Simulation summary

r2SCAN meta-GGA run on SnGe6Si in P3m1, at 1.5 GPa (remark: without LO-TO splitting) finished: ω_max(Γ) = 377 cm⁻¹
PET-OMat-S (machine-learned potential) run on Co4GaY in F-43m (remark: without LO-TO splitting) finished: ω_max(Γ) = 298 cm⁻¹
DFT (PBEsol) run on PtIn2 in Fm-3m, -1.2% biaxial strain in the (111) plane (remark: without LO-TO splitting) finished: ω_max(Γ) = 145 cm⁻¹
HSE06 hybrid DFT run on LuRhH6 in R-3m (remark: without LO-TO splitting) finished: ω_max(Γ) = 2104 cm⁻¹